Calculated properties

[r²SCAN] W [No. 223], vacancy-assisted Ca migration, replacing tungsten, with a tungsten-site vacancy as its partner: net atomic charge of Ca from Bader analysis, lowest-energy state = 1.20 e, μ(Ca) in the lowest-energy state = 0 μB, ΔV_rel (ground state) = -0.9 Å³, d_min(Ca-W) in the lowest-energy configuration = 2.71 Å
[r²SCAN] GaN (gallium nitride), Ca on the Ga site complexed with an interstitial Be atom, charge +1, atom: Ca with 4 N at 2.22 to 2.29 Å, part of the defect: ground-state q_Bader(Ca) = 1.44 e
[r²SCAN] corundum (Al2O3), Ca on the Al site complexed with Cl on the O site, charge 0, atom: Ca with 6 O at 2.02 to 2.85 Å and 1 Cl at 2.49 Å, part of the defect: ground-state q_Bader(Ca) = 1.49 e
[r²SCAN] Cu [No. 225], vacancy-assisted Ca migration, replacing copper, with a copper-site vacancy as its partner: net atomic charge of Ca from Bader analysis, lowest-energy state = 1.28 e, μ(Ca) in the lowest-energy state = 0 μB, ΔV_rel (ground state) = 10.2 Å³, d_min(Ca-Cu) in the lowest-energy configuration = 2.54 Å
[r²SCAN] ZrSi2 (zirconium silicide) [No. 63], vacancy-assisted Ca migration, Si-site substitution with a V_Si partner, c < a < b setting: net atomic charge of Ca from Bader analysis, lowest-energy state = 1.18 e, μ(Ca) in the lowest-energy state = 0 μB, ΔV_rel (ground state) = 7.9 Å³, d_min(Ca-Zr) in the lowest-energy configuration = 2.81 Å, d_min(Ca-Si) in the lowest-energy configuration = 2.93 Å
[r²SCAN] Ni3Si [Pm-3m], Ca migration by the vacancy mechanism, on Ni's site, paired with a vacancy of Ni (remark: in the lowest pair an atom of Si has filled the Ni vacancy and left its own site empty): net atomic charge of Ca from Bader analysis, lowest-energy state = 1.18 e, μ(Ca) in the lowest-energy state = 0 μB, ΔV_rel (ground state) = 8.8 Å³, d_min(Ca-Ni) in the lowest-energy configuration = 2.44 Å, d_min(Ca-Si) in the lowest-energy configuration = 2.96 Å
[r²SCAN] W2C [P-31m], Ca migration by the vacancy mechanism, on W's site, paired with a vacancy of W: net atomic charge of Ca from Bader analysis, lowest-energy state = 1.27 e, μ(Ca) in the lowest-energy state = 0 μB, ΔV_rel (ground state) = -0.5 Å³, d_min(Ca-C) in the lowest-energy configuration = 2.53 Å, d_min(Ca-W) in the lowest-energy configuration = 2.77 Å